Simulation summary

tetragonal Hg2Zn5Te7 [I-4m2, tetragonal] was studied in r2SCAN meta-GGA, where its θ_D from elastic constants equals 193.6 K.
Within DFT (PBEsol), triclinic NaCuI6 [P-1, triclinic] (on the lattice of NaAuI6) is found to have a θ_D from elastic constants of 90.60 K.
Within r2SCAN meta-GGA, tetragonal WSi [P4/nmm, tetragonal] is found to have a θ_D from elastic constants of 511.1 K.
Within DFT (PBEsol), orthorhombic Zr3Nb3Ir2 [Pmm2, orthorhombic] is found to have a θ_D from elastic constants of 317.8 K.
Zr2CoPdSi2 [C2/m] was studied in DFT (PBEsol), where its θ_D from elastic constants equals 504.3 K.
monoclinic LaAuAl [C2/m, monoclinic] was studied in HSEsol, where its θ_D from elastic constants equals 193.2 K.
orthorhombic Mn3NiAl4 [Fmmm, orthorhombic] was studied in PET-OMat-S (machine-learned potential), where its θ_D from elastic constants equals 497.8 K.
Within r2SCAN meta-GGA, rhombohedral Sc2SbS [R-3m, rhombohedral] (on the lattice of Sc2BiS) is found to have a θ_D from elastic constants of 384.9 K.
monoclinic Ag2ZnS2 [P21/c, monoclinic] was studied in DFT (PBEsol), where its θ_D from elastic constants equals 156.3 K and its harmonic average of the effective mass of holes over crystal directions equals 0.754 m₀.
Within DFT (PBEsol), Sc5Pb4 [C2/m] is found to have a θ_D from elastic constants of 235.1 K.
trigonal BaYO6I [P312, trigonal] was studied in r2SCAN meta-GGA, where its θ_D from elastic constants equals 334.8 K.
hexagonal PtAg3 [P63/mmc, hexagonal] (started as Cmcm) was studied in PET-OMAD-S (machine-learned potential), where its θ_D from elastic constants equals 180.0 K.
Within DFT (PBEsol), monoclinic Cs2Se5 [C2/m, monoclinic] is found to have a θ_D from elastic constants of 136.0 K.
tetragonal YbNbO4 [I41/amd, tetragonal] was studied in r2SCAN meta-GGA, where its θ_D from elastic constants equals 336.0 K.
Within HSE06 hybrid DFT, orthorhombic ScInGe [Cmcm, orthorhombic] is found to have a θ_D from elastic constants of 286.5 K.
Within DFT (PBEsol), La4Ga3FeO12 [P-1] is found to have a θ_D from elastic constants of 487.9 K.
Within MACE-MPA-0 (machine-learned potential), orthorhombic Sr2PbS3 [Immm, orthorhombic] is found to have a θ_D from elastic constants of 268.2 K.
rhombohedral BaAgCu2 [R-3m, rhombohedral] was studied in HSE06 hybrid DFT, where its θ_D from elastic constants equals 180.5 K.
Within PET-OMat-S (machine-learned potential), tetragonal NbMnPt4Al2 [P4/mmm, tetragonal] (remark: not the ground state) is found to have a θ_D from elastic constants of 276.5 K.
Ti2CoRuGe2 [Pmc21] was studied in r2SCAN meta-GGA, where its θ_D from elastic constants equals 417.4 K.
Within r2SCAN meta-GGA, trigonal Ga2In2As3Sb [P3m1, trigonal] is found to have a θ_D from elastic constants of 268.4 K.
HfTiNbPb [P4mm] was studied in HSE12, where its θ_D from elastic constants equals 284.9 K.
Nb3GaN [Cmcm] was studied in HSE06 hybrid DFT, where its θ_D from elastic constants equals 477.4 K.
Within DFT (PBEsol), orthorhombic Ni8Bi2P [Immm, orthorhombic] is found to have a θ_D from elastic constants of 250.4 K.
Within HSE06 hybrid DFT, Nb2In [I4/mmm] is found to have a θ_D from elastic constants of 390.5 K.
tetragonal RbMgP [P4/nmm, tetragonal] was studied in r2SCAN meta-GGA, where its θ_D from elastic constants equals 287.3 K.
Y2PtZn [P4/mmm] was studied in WC, where its θ_D from elastic constants equals 259.9 K.
Within PET-OMat-S (machine-learned potential), In3GaAs2Sb2 [Amm2] is found to have a θ_D from elastic constants of 217.8 K.
rhombohedral CaNbO2 [R-3m, rhombohedral] was studied in PET-OMat-S (machine-learned potential), where its θ_D from elastic constants equals 572.2 K.
Within HSE06 hybrid DFT, monoclinic Ca2WTiO6 [C2/m, monoclinic] is found to have a θ_D from elastic constants of 550.2 K.
Within r2SCAN meta-GGA, orthorhombic V3Sb [Cmcm, orthorhombic] is found to have a θ_D from elastic constants of 342.6 K.
Within DFT (PBEsol), CaSe2 [C2/c] is found to have a θ_D from elastic constants of 250.0 K.